DFT results

Formula & Space group & System & Functional & Remark & Nuclear quadrupole coupling constant of ¹⁷O [MHz] & Voronoi spin population of the atom [electrons] \\
\hline
MgO & Fm-3m & Li on Mg's site next to Na on Mg's site, charge -1, spin 1/2, about Cs symmetry, nucleus: O with 4 Mg at 2.00 to 2.05 Å, 1 Li at 2.11 Å and 1 Na at 2.20 Å, 3.27 Å from the atom with the most spin & r2SCAN on HSE06 geometries & HSE06, which gave the structure, may spread the hole too far & 1.08 & 0.072 \\